Calculated properties

Q: What does r²SCAN give for magnesium niobium oxide (Mg9Nb7O24) (R3, No. 146)?
A: The ΔEf is -2.85 eV atom⁻¹.

Q: What does r²SCAN give for MgScHfTiO6 (R3, No. 146)?
A: The ΔEf is -3.42 eV atom⁻¹.

Q: What does r2SCAN+rVV10 give for vanadium molybdenum oxide (VMoO5) (Pmn21, No. 31)?
A: The magnetization M is 0.00 μB/atom.

Q: What does r2SCAN+U give for LiVP2O7 (C2)?
A: The mean atomic volume is 10.6 Å³/atom.